Au2MoO4 in Fd-3m; r2SCAN; mean electron mass: 1.17 m_e
K2NaGeOF5 in I4mm, +0.75% (110) biaxial strain; r2SCAN; volume: 13.9 Å³/atom
KRbLa2O4 in P-6m2; evGW@r2SCAN; theoretical band gap: 5.93 eV
LiBSe2 in I-42d, uniaxial strain ε = -1% along [001]; MACE-MPA-0 (machine-learned potential); energy relative to the unstrained cell: 0.221 meV/atom; uniaxial stress, positive in tension: -0.389 GPa
C3H7PO2 in P-1, under 2 GPa pressure; rVV10 (remark: doubtful); mean electron mass: 4.76 m_e
MgCuAgZn6 in Cm; PBEsol; volume: 14.4 Å³/atom
HfWZr2C4 in R-3m; PET-MAD-S 1.6 (machine-learned potential); lowest optical phonon at the zone centre (negative if imaginary): 75.60 cm⁻¹
LiLuNiGe in F-43m; optB86b-vdW; bulk modulus: 99 GPa